DFT results

| Crystal | Space group | Theory | Remark | Result |
|---|---|---|---|---|
| CaLaCuTeSe$_{2}$ | Cmcm, No. 63 | r2SCAN+rVV10 | - | 5d-projected electron count per La site in the occupied bands 1.9; 4f-projected electron count per La site in the occupied bands 0.2; normalized first moment of the occupied La 4f projected density of states about the VBM -1.52 eV; 3d-projected electron count per Cu site in the occupied bands 9.8; normalized first moment of the occupied Cu 3d projected density of states about the VBM -2.07 eV; 5s-projected electron count per Te site in the occupied bands 1.8 |
| Ti$_{2}$Ir$_{2}$BiSb | Pm, No. 6 | DFT (r2SCAN) | - | hole effective mass along the b axis 0.76 m_0; hole mass 10° off the bc-plane normal 0.92 m_0; effective hole mass along a direction tilted 10° from the c axis 1.2 m_0 |
| Ta$_{14}$AuS$_{2}$ | R-3, No. 148 | DFT (r2SCAN) | - | average atomic basin volume of tantalum from Bader analysis 17.1 Å³; average atomic basin volume of gold from Bader analysis 22.3 Å³; average atomic basin volume of sulfur from Bader analysis 16.3 Å³ |
| Pd$_{4}$Zn$_{3}$Si | I4/mmm, No. 139 | DFT (r2SCAN) | - | second-order elastic constant C$_{11}$ 235 GPa; second-order elastic constant C$_{12}$ 108 GPa; second-order elastic constant C$_{13}$ 160 GPa; second-order elastic constant C$_{33}$ 166 GPa; second-order elastic constant C$_{44}$ 76.5 GPa; second-order elastic constant C$_{66}$ 9.7 GPa |
| RbInIBr | P4/mmm, No. 123 | hybrid DFT (HSE06) | - | calculated bandgap energy 2.3 eV |
| SrCo$_{2}$N$_{2}$ | Ibam, No. 72 | hybrid DFT (HSE06) | - | calculated bandgap energy 1.5 eV |
| ordered ScIn$_{0.5}$Ga$_{0.5}$ | P4/mmm, No. 123 | DFT (r2SCAN) | - | ε$_{1}$ at 633 nm 5.3; absorptive part ε$_{2}$ of the complex permittivity for 633 nm light 18 |
| DyFe3(BO3)4 | P3121, no. 152 | hybrid DFT (HSE06) | 4f levels left out | calculated bandgap energy 3.8 eV |
| Co3InSn2 | P6/mmm | DFT (r2SCAN) | - | unscreened intraband plasma energy 2.48 eV; lowest plasmon frequency 14.72 eV; fraction of incident sunlight absorbed by an opaque specimen 48 %; T$_{vis}$ of a 10 nm film 28 %; average interband dielectric loss factor ε″ over the 800–2500 nm band 34 |
| Sc$_{3}$Ni$_{2}$Cu$_{2}$ | C2/m, No. 12 | DFT (r2SCAN) | - | Ni–Ni nearest-neighbor distance 2.34 Å; distance between the nearest scandium and nickel atoms 2.52 Å; distance between the nearest nickel and copper atoms 2.54 Å |
| BiZrSi2O8 | I-4m2 | DFT (r2SCAN) | - | unscreened intraband plasma energy 2.37 eV; smallest principal Drude plasma energy ħω_p 0.29 eV; lowest plasmon frequency 1.28 eV; onset of interband transitions 1.75 eV; photon-energy span of the clear window above the plasmon 0.47 eV; fraction of incident sunlight absorbed by an opaque specimen 76 % |
| BaEr2O4 | Pnma | hybrid DFT (HSE06) | 4f levels left out | calculated minimum vertical gap between the valence and conduction bands 4.79 eV |
| Ba$_{2}$Cu$_{5}$Si$_{4}$ | C2/m, No. 12 | DFT (r2SCAN) | elastically unstable | second-order elastic constant C$_{44}$ -0.7 GPa; second-order elastic constant C$_{55}$ 51.3 GPa; second-order elastic constant C$_{66}$ 39.6 GPa; second-order elastic constant C$_{15}$ -16.8 GPa; second-order elastic constant C$_{25}$ 4.4 GPa; second-order elastic constant C$_{35}$ 7.5 GPa |
| Nb$_{2}$CSe$_{2}$ | R-3m, No. 166 | r2SCAN+rVV10 | - | interband imaginary permittivity ε″ at 0.5 eV 32; interband imaginary permittivity ε″ at 0.75 eV 32; interband imaginary permittivity ε″ at 1 eV 26; interband imaginary permittivity ε″ at 1.25 eV 8.8; interband imaginary permittivity ε″ at 1.5 eV 10; interband imaginary permittivity ε″ at 2 eV 10 |
| AlZr$_{3}$N$_{2}$ | P6$_{3}$/mmc, No. 194 | DFT (r2SCAN) | - | ω$_{p}$ 2.71 eV; rms electron group velocity at E$_{F}$ 3.31 ×10⁵ m/s; product of electrical resistivity ρ and carrier mean free path λ 24.1 ×10⁻¹⁶ Ω m²; lowest Drude plasma frequency 2.50 eV; max. plasma freq. 2.81 eV; resistivity scaling figure of merit ρλ for the best axis 21.7 ×10⁻¹⁶ Ω m² |
| Ca3LaTe4 | Cmmm | r2SCAN+rVV10 | - | second-order elastic constant C$_{44}$ 18.5 GPa; second-order elastic constant C$_{55}$ 49.6 GPa; second-order elastic constant C$_{66}$ 18.6 GPa |
| Mn$_{4}$CoGaN$_{2}$ | P-6m2, No. 187 | DFT (r2SCAN) | - | incompressibility 105 GPa |
| Mg$_{3}$SnN | Pm-3m, No. 221 | DFT (r2SCAN) | - | principal EFG component V$_{zz}$ at the Mg site -3.41 ×10²¹ V/m²; EFG asymmetry parameter η at the Mg site 0.00; unsigned quadrupole coupling constant (QCC) of Mg 16.4 MHz; highest pure quadrupole resonance frequency of magnesium 4.92 MHz; principal EFG component V$_{zz}$ at the Sn site 0.00 ×10²¹ V/m²; principal EFG component V$_{zz}$ at the N site 0.00 ×10²¹ V/m² |
| Ca$_{3}$In$_{3}$SnBi$_{2}$ | P-62m, No. 189 | r2SCAN+rVV10 | - | ε$_{1}$ at 633 nm 2.4; absorptive part ε$_{2}$ of the complex permittivity for 633 nm light 16 |
| C$_{10}$H$_{8}$N$_{4}$O$_{2}$ | P-1, No. 2 | r2SCAN+rVV10 shifted to the HSE06 gap | - | calculated onset–gap separation (E$_{onset}$ − E$_{gap}$) 0.00 eV; E$_{onset}$ (direct absorption, α = 10/μm) 2.95 eV; 589 nm absorption coefficient due to k-conserving transitions 0.00 per μm; theoretical maximum power conversion efficiency of a 0.5 μm thick solar cell from direct absorption 3.9 % |
| Au$_{4}$Sn$_{3}$ | I-43d, No. 220 | DFT (r2SCAN) | - | interband imaginary permittivity ε″ at 3 eV 7.9; interband imaginary permittivity ε″ at 5 eV 3.5 |
| Ta$_{2}$FeNi$_{9}$ | P4/mmm, No. 123 | DFT (r2SCAN) | - | fractional change in magnetic moment per fractional change in volume 0.56; modulus of hydrostatic compression 228 GPa |
| Rb2CuF6 | I4/mmm | hybrid DFT (HSE06) | - | calculated minimum vertical gap between the valence and conduction bands 2.07 eV |
| Ca$_{2}$PdSi | Amm2, No. 38 | DFT (r2SCAN) | - | Ca 3d partial density of states at the Fermi level per eV per Ca atom 0.41; Pd 4d partial density of states at the Fermi level per eV per Pd atom 0.23; Si 3p partial density of states at the Fermi level per eV per Si atom 0.66 |